DFT results

Compound & Case & Method & Remark & Core-electron binding energy shift ΔCEBE of O 1s from the O mean in the defect-free film [eV] \\
\hline
amorphous phase of In-Ga-Zn-O with 3:1:1 cation stoichiometry & O atom (neighbours In at 2.15 Å (which has 5 O), In at 2.17 Å (5 O), In at 2.27 Å (6 O), In at 2.38 Å (6 O); 2.65 Å from the defect) at an O vacancy (charge +2; the missing O was bonded to 4 In; nearest metals In at 2.2 Å, In at 2.4 Å, In at 2.5 Å, In at 2.8 Å and Zn at 3.3 Å) & HSE06 ΔSCF on r²SCAN geometries & not checked against measurements; a learned potential made the glass; includes a lasting rearrangement of the glass; without the cell's charged background, about 0.2 eV higher per unit of positive charge & 0.36 \\